{"compound": "C on Si's site with added H near the interface of pseudomorphic Si0.75Ge0.25 on Si(001)", "system": "3.4 Å into the Si from interface 1", "method": "HSE", "remark": "one site in one model", "net spin magnetic moment in charge state 0 [Bohr magnetons]": 1, "highest Hirshfeld atomic spin density, on Si, q = 0 [Bohr magnetons]": 0.44}
{"compound": "bare Ge(100), with buckled dimers (p(2×2))", "system": "C atom (in C2H6N; bonded to 3 H and N; one of 2 alike) of the adsorbed product of the step Ta(NMe2)5 → Ta(NMe2)4* + NMe2*, coverage 0.78 per nm²", "method": "HSE06 ΔSCF on r²SCAN+rVV10 geometries", "remark": "its lab check passed, but had no case like this; the product may have lower forms", "C 1s BE (vs. E_vac of the adsorbate-free surface, one-point calibration to experiment) [eV]": 290.33}